First-principles data

Within optB88-vdW//rev-vdW-DF2, CH2CH(a) → CH2(a) + CH(a) on the rhodium (100) surface (remark: not checked against measurements) is found to have a reaction energy at infinite separation of the adsorbed species of -0.25 eV. The reaction O-SiHCl2* + OH → O-SiCl2* + H2O (hydrogen abstraction by a radical; following O-H* + SiHCl3 → O-SiHCl2* + HCl; the grafted Si is bonded to one O of the surface) on OH-terminated α-cristobalite SiO2(101) with 4.9 OH nm⁻² as single silanols (1.63 nm² supercell) was studied in rev-vdW-DF2//r2SCAN+rVV10 (remark: not checked against measurements), where its reaction energy from separated reactants to separated products equals -1.41 eV, its ΔE_rxn from separated reactants to products still adsorbed on the surface equals -1.82 eV and its ΔE for desorption of the volatile product equals 0.41 eV. The reaction Sn-O + NH3 → Sn-NH2 + H-O of one molecule with one Sn-O bond in amorphous ZnSnO3 (mean over 3 typical bonds) was studied in rev-vdW-DF2 on r2SCAN+rVV10 geometries (remark: the same calculation in r2SCAN+rVV10 missed its lab check on reaction energies; a learned potential made the glass; the search is unsure in glasses with a metal; at some sites the attacked bond doesn't fully break; at some sites the energy may include a settling of the glass; at some sites it includes a lasting rearrangement of the glass), where its ΔE_rxn (vs. free molecule + empty glass, negative = favourable) equals 1.68 eV. Within optB88-vdW//rev-vdW-DF2, the reaction Hf(MeCp)2* → Hf(MeCp)* + (MeCp)* on Hf/N-terminated HfN(100) (remark: this method puts whole depositions too far uphill) is found to have a reaction energy at infinite separation of the adsorbed species of 0.13 eV. Within r2SCAN+rVV10, the reaction Ge-Se + CH3OH → Ge-OCH3 + H-Se of one molecule with one Ge-Se bond in GeSe with an amorphous structure (search over bonds of this kind, lowest result) (remark: this method missed its lab check on reaction energies; a learned potential made the glass) is found to have a ΔE_rxn (vs. free molecule + empty glass, negative = favourable) of 0.41 eV. Within optB88-vdW//rev-vdW-DF2, the reaction IrO(EtCp)* → Ir(EtCp)* + O* on Ir(100) (remark: this method puts whole depositions too far uphill; an adsorbate's ring lies on the surface, and has nearly left its metal) is found to have a reaction energy at infinite separation of the adsorbed species of -0.49 eV. Within RPBE//r2SCAN+rVV10, the reaction O-ZrCl3* + H2O → O-ZrCl2(OH)* + HCl (co-reactant's ligand exchange; following O-H* + ZrCl4 → O-ZrCl3* + HCl; the grafted Zr is bonded to one O and one OH of the surface) on OH-terminated amorphous HfO2 (6.7 OH nm⁻²) (1.19 nm² supercell) (remark: not checked against measurements; one patch of a glass that a learned potential made) is found to have a reaction energy from separated reactants to separated products of 0.37 eV, a reaction energy from separated reactants to separated products at the most favorable site found of 0.09 eV, a ΔE_rxn from separated reactants to products still adsorbed on the surface of 0.38 eV and a ΔE for desorption of the volatile product of -0.01 eV. the reaction N2H4* → NH2NH* + H* on Mo(110) precovered with 2.3 acac per nm² (1.75 nm² cell, acac: acetylacetonate) was studied in RPBE//rev-vdW-DF2 (remark: not checked against measurements; the layer has a lower arrangement that the search missed), where its reaction energy at infinite separation of the adsorbed species equals -0.66 eV. SiHCH3* → CH3* + SiH* on Si-terminated Mo5Si3(110) was studied in RPBE//rev-vdW-DF2 (remark: not checked against measurements), where its reaction energy at infinite separation of the adsorbed species equals 0.43 eV. bond scission in adsorbed CH3F yielding CH3* + F* on the Si/Ti-terminated (131) plane of the C54 polymorph of TiSi2 (Miller indices for a < b < c) was studied in optB88-vdW//rev-vdW-DF2 (remark: not checked against measurements), where its reaction energy at infinite separation of the adsorbed species equals -2.20 eV. Within r2SCAN+rVV10//rev-vdW-DF2, CHCHCH* → CHCHC* + H*, Al/Cu-terminated θ-CuAl2(101) (remark: not checked against measurements; the surface itself rearranges) is found to have a reaction energy at infinite separation of the adsorbed species of 0.05 eV. Within r2SCAN+rVV10, the reaction GeH3SiH3(g) → GeH3* + SiH3* (dissociative adsorption) at two bonded surface atoms (bare Ge and bare Ge) on Ge(110) with H termination away from the reaction site (1.36 nm² surface cell) (remark: not checked against measurements; other bonds change too; the product isn't quite the equation's) is found to have an E(product) − E(separated reactants) of -0.49 eV.